DFT results

According to r2SCAN+U shifted to the HSE06 gap, SrFeNpO5 (C2/c) has a calculated absorption edge offset above E$_{g}$ of 0.67 eV, a direct absorption onset at α = 10 μm⁻¹ of 3.38 eV, a direct absorption coefficient at 589 nm of 6.5 per μm and a η$_{max}$ of an ideal 0.5 μm thick solar cell (direct transitions only) of 12.5 %.